[r2SCAN+U] SmCrO3 (space group Pnma) (remark: 4f moments left out): largest atomic moment = 2.38 μB, magnetisation = 0.00 T, lead of parallel spins over the best other order = -37 meV per magnetic atom
[r2SCAN+U] monoclinic Ca6Co3FeO12 (space group C2, monoclinic): largest atomic moment = 3.94 μB, magnetisation = 0.00 T, lead of parallel spins over the best other order = -1 meV per magnetic atom
[r2SCAN] rhombohedral Co4AlGe3 (space group R3, rhombohedral): largest atomic moment = 0.88 μB, magnetisation = 0.36 T, size of the spin polarisation at Fermi level = 98 %, lead of parallel spins over the best other order = 9 meV per magnetic atom
[r2SCAN] monoclinic Sc5ZrCo4 (space group Cm, monoclinic): largest atomic moment = 1.03 μB, magnetisation = 0.00 T, size of the spin polarisation at Fermi level = 0.00 %, lead of parallel spins over the best other order = -26 meV per magnetic atom
[r2SCAN] cubic Ti6InSb (space group Pm-3, cubic): largest atomic moment = 0.82 μB, magnetisation = 0.56 T, size of the spin polarisation at Fermi level = 4 %, lead of parallel spins over the best other order = 10 meV per magnetic atom
[r2SCAN] cubic K2LiMnH6 (space group Fm-3m, cubic): largest atomic moment = 1.69 μB, magnetisation = 0.20 T
[r2SCAN] hexagonal Ti2IrAl3 (space group P63/mmc, hexagonal): largest atomic moment = 0.91 μB, magnetisation = 0.29 T, size of the spin polarisation at Fermi level = 30 %, lead of parallel spins over the best other order = 24 meV per magnetic atom
[r2SCAN+U] monoclinic NbVO4 (space group P21/c, monoclinic): largest atomic moment = 1.46 μB, magnetisation = 0.00 T
[r2SCAN] ZrFe3Co3Ga6 (space group P-1) (remark: the magnetic order is undecided): largest atomic moment = 2.64 μB, magnetisation = 0.00 T, size of the spin polarisation at Fermi level = 0.00 %, lead of parallel spins over the best other order = -1 meV per magnetic atom
[r2SCAN] full-Heusler Co2FeGe: largest atomic moment = 3.12 μB, magnetisation = 1.51 T, size of the spin polarisation at Fermi level = 100 %; vs lab value: saturation moment per atom 1.43 μB (L2_1)
[r2SCAN] GdMn2 (space group R-3m) (remark: the magnetic order is undecided): largest atomic moment = 7.54 μB, magnetisation = 0.93 T, size of the spin polarisation at Fermi level = 21 %, lead of parallel spins over the best other order = -295 meV per magnetic atom; vs lab value: GdMn2 (Fd-3m): saturation magnetisation 0.27 T (0 K)
[r2SCAN+rVV10] tetragonal CuMnGaSe3 (space group I-42d, tetragonal): largest atomic moment = 4.19 μB, magnetisation = 0.00 T, lead of parallel spins over the best other order = -95 meV per magnetic atom